Simulation summary

Crystal & Space group & System & Method & Remark & Highest optical phonon frequency at Γ [cm-1] \\
\hline
C8H4Cl2N2 & C2/c & external pressure of 4 GPa & rVV10 & without LO-TO splitting & 3142 \\
BeAg2GeTe4 & Ama2 & - & PET-MAD-S 1.6 (machine-learned potential) & without LO-TO splitting & 435 \\
Ag2Cu7 & Immm & - & PBEsol & without LO-TO splitting & 252 \\
CuPt-ordered GaP0.5As0.5 & - & - & GFN1-xTB (tight binding) & without LO-TO splitting & 303 \\
ordered Ba0.25Sr0.5Ca0.25MgCd2Co & I4/mmm & - & PBEsol & without LO-TO splitting & 381 \\
Mn2Ru3Pt2Ni3 & P4/mmm & - & PET-OMat-S (machine-learned potential) & without LO-TO splitting & 244 \\
WTa5Ag2 & P-4m2 & - & EAM (force field) & without LO-TO splitting & 214 \\
TaWMo2S8 & P3m1 & - & rVV10 & without LO-TO splitting & 435 \\
Sr2PtGe & R3m & - & LDA & without LO-TO splitting & 213 \\
La8Cu2Ag & C2/m & - & PET-MAD-S 1.6 (machine-learned potential) & without LO-TO splitting & 144 \\
ZnInPSe & R3m & - & BLYP & without LO-TO splitting & 299 \\
Hf6ZnBi2 & P-62m & - & SevenNet-0 (machine-learned potential) & without LO-TO splitting & 202 \\
Hg4SnS5 & R-3m & - & MACE-MPA-0 (machine-learned potential) & without LO-TO splitting & 204 \\
Rb3NiH6 & Fm-3m & - & HSE06 & without LO-TO splitting & 1604 \\
Pt12FeNi2 & I4/m & - & SevenNet-0 (machine-learned potential) & without LO-TO splitting & 162 \\
CrCdO2 & R-3m & - & PET-OMat-S (machine-learned potential) & without LO-TO splitting & 522 \\
Al3Y3AgCuZn & P-6 & - & PET-OMat-S (machine-learned potential) & without LO-TO splitting & 264 \\
NaFeAs2O6 & R3 & - & PET-OMat-S (machine-learned potential) & not the ground state; without LO-TO splitting & 740 \\
AgAuSrO2 & C2/c & - & LDA & without LO-TO splitting & 577 \\
ordered Sr0.25Ca0.75Cu & P3m1 & - & PBEsol & without LO-TO splitting & 214 \\
KCuC2N2 & R-3m & - & PBEsol & without LO-TO splitting & 2186 \\
InMoW2Se3 & P21/m & - & SevenNet-0 (machine-learned potential) & without LO-TO splitting & 216 \\
CaCd2P2 & P-3m1 & -2% biaxial strain in the (0001) plane & PBEsol & without LO-TO splitting & 269 \\
Mg2Nb2O7 & C2/m & - & MACE-MPA-0 (machine-learned potential) & without LO-TO splitting & 830 \\